Task: estimate the rVV10 result for H4SnP2F2 (C2/m) (-3% biaxial strain in the (001) plane).
Answer: average volume per atom 14.2 Å^3/atom

Task: estimate the SevenNet-0 (machine-learned potential) result for monoclinic BaSr$_{5}$O$_{2}$S$_{4}$ (Cm).
Answer: average volume per atom 25.2 Å^3/atom

Q: What does PBEsol+D3 give for orthorhombic BaSrAl$_{4}$S$_{4}$Se$_{4}$ (C222) (pressurized to 6 GPa)?
A: The average volume per atom is 22.2 Å^3/atom.

Task: estimate the r2SCAN result for orthorhombic PtSi$_{2}$ (Pnnm).
Answer: average volume per atom 16.0 Å^3/atom